DFT results

## NaLiC2 in Imm2, no. 44
optB88-vdW results
theoretical energy gap: 3.7 eV

## Sc6FeSb2 in P-62m, no. 189, Ge atom occupying a Sb lattice site, sublattice concentration 1/6
DFT (PBEsol) results
density of states N(E) averaged over approximately EF ± 0.4 eV: 0.970 states/eV per atom